compound & space group & case & theory & hole mass (harmonic mean over directions) [m_e] \\
\hline
NbSeSH & R3m & -4.5% uniaxial strain along [11-20] & AM05 & 0.724 \\